DFT results

formula  space group  functional  G [GPa]  Young modulus [GPa]  observed
ClLaNb2O7Rb2  P4/mmm  DFT-r2SCAN  31  80  -
Au3Li3Sn2  P-4m2  DFT-r2SCAN  17  48  -
MnNi2  Cmmm  DFT-r2SCAN  86  222  -
Cd4OS3  P-43m  DFT-r2SCAN  16  44  -
IrNi2  Cmcm  DFT-r2SCAN  111  287  -
NiTeO4  P21/c  r2SCAN+U  93  235  -
AuTl2  I4/mcm  DFT-r2SCAN  8  23  -
Al2Sn2Sr3  Immm  DFT-r2SCAN  28  69  -
CaTaB4  P6/mmm  DFT-r2SCAN  197  445  -
B20 nickel monosilicide  -  DFT-r2SCAN  45  125  NiSi (Pnma): Young's modulus 132 GPa (average in polycrystalline thin film)
La3Cu4Si4  Immm  DFT-r2SCAN  59  148  -
Ba3O8Ta2  R-3m  DFT-r2SCAN  28  74  -